MoW8Ir3Pt3Al9 [P1] by DFT (r2SCAN) => density of states within about 0.4 eV of the Fermi level 0.680 states/eV per atom, energy of mixing from Mo3IrPtAl3 and W3IrPtAl3 in the P3 structure 0.662 meV/atom
Co2AlGe2 [P-3m1], neutral Co vacancy, 30-atom cell by BEEF-vdW => density of states within about 0.4 eV of the Fermi level 0.391 states/eV per atom
MoAlN2 [P3m1, No. 156], substitutional C impurity at the N site (next to 3 Al and 1 Mo), x_C = 12.5% by DFT (PBEsol) => density of states within about 0.4 eV of the Fermi level 0.591 states/eV per atom
Sc3Ru2Ir [P-3m1, No. 164] by HSEsol => density of states within about 0.4 eV of the Fermi level 0.424 states/eV per atom
Ag7Sn [Fm-3m, No. 225] by DFT (r2SCAN) (remark: doubtful) => density of states within about 0.4 eV of the Fermi level 0.274 states/eV per atom
TaW3SSe7 [Cm, No. 8] by rVV10 (remark: doubtful: a reported test of magnetic order or of stability may not show what is said of it) => density of states within about 0.4 eV of the Fermi level 0.311 states/eV per atom
Ta8Nb3 [C2/m, No. 12] by DFT (r2SCAN) => density of states within about 0.4 eV of the Fermi level 1.305 states/eV per atom
PtRh2S4 [I41/amd, No. 141] by DFT-LDA => density of states within about 0.4 eV of the Fermi level 0.518 states/eV per atom
IrSn [P-3m1], Sb substituting for Sn, 1 in 18 by r2SCAN+D3(BJ)+SOC => density of states within about 0.4 eV of the Fermi level 0.444 states/eV per atom
Ru4IrNi2 [P3m1, No. 156], substitutional Pt impurity at the Ru site (site 5 of 8), x_Pt = 12.5% by r2SCAN+rVV10 => density of states within about 0.4 eV of the Fermi level 1.142 states/eV per atom
Ta2MoPd [P4/mmm, No. 123] by r2SCAN+SOC => density of states within about 0.4 eV of the Fermi level 0.763 states/eV per atom
MnCo4In3 [C2/m, No. 12] by DFT (PBEsol) => density of states within about 0.4 eV of the Fermi level 0.872 states/eV per atom, spin polarisation near the Fermi level 0.77 %, largest spin moment on one atom 3.191 μB
Mg12AuIn3 [P4/mmm, No. 123], substitutional Cd impurity at the In site (site 1 of 2), substitution level 1/6 by DFT (r2SCAN) (remark: doubtful) => density of states within about 0.4 eV of the Fermi level 0.405 states/eV per atom
AgGa6 [P4/mmm, No. 123], substitutional Sn impurity at the Ga site (12-fold site), substitution level 1/24 by rev-vdW-DF2 => density of states within about 0.4 eV of the Fermi level 0.374 states/eV per atom
Ba2Pt3Ga [Pmm2, No. 25], substitutional Si impurity at the Ga site, substitution level 1/4 by DFT (r2SCAN) => density of states within about 0.4 eV of the Fermi level 0.466 states/eV per atom
La2Ir4CuAs3 [P-4m2, No. 115], neutral As self-interstitial, 30 atoms per supercell by r2SCAN+D3(BJ) => density of states within about 0.4 eV of the Fermi level 0.499 states/eV per atom
Ca6VO8 [I4/mmm, No. 139], neutral O vacancy (5-fold site), 30 atoms per supercell by hybrid DFT (HSE06) (remark: doubtful: the average over energy may be far from the value at the Fermi level itself, and can even change the other way) => density of states within about 0.4 eV of the Fermi level 0.065 states/eV per atom
RuB2 [Pmmn], Mo substituting for Ru, 1 in 8 by DFT (r2SCAN) (remark: doubtful: the average over energy may be far from the value at the Fermi level itself, and can even change the other way) => density of states within about 0.4 eV of the Fermi level 0.188 states/eV per atom
Hf9BiSi5 [C2/m], far pair by DFT (PBEsol) => density of states within about 0.4 eV of the Fermi level 0.620 states/eV per atom, interaction energy of the pair (negative for attraction) -0.145 eV
Nb2W2S5Se3 [Pm, No. 6], substitutional Te impurity at the Se site (site 1 of 3), substitution level 1/6 by rev-vdW-DF2 => density of states within about 0.4 eV of the Fermi level 0.534 states/eV per atom
TiMoSiC3 [P3m1, No. 156] by r2SCAN+rVV10+SOC => density of states within about 0.4 eV of the Fermi level 0.222 states/eV per atom
FeCoNi2B2 [Cm, No. 8], substitutional Zn impurity at the Co site, substitution level 1/6 by DFT (PBEsol) => density of states within about 0.4 eV of the Fermi level 0.868 states/eV per atom, spin polarisation near the Fermi level -36.85 %, net spin moment of the cell 15.4 μB, largest spin moment on one atom 1.824 μB
Mn3Al9Ga [Cc], far pair by r2SCAN+rVV10 => density of states within about 0.4 eV of the Fermi level 0.395 states/eV per atom, spin polarisation near the Fermi level -14.54 %, net spin moment of the cell 10.8 μB, largest spin moment on one atom 2.172 μB
Ta2AlC MAX phase [P63/mmc, No. 194], neutral H at an interstitial site, 32 atoms per supercell by revTPSS => density of states within about 0.4 eV of the Fermi level 0.310 states/eV per atom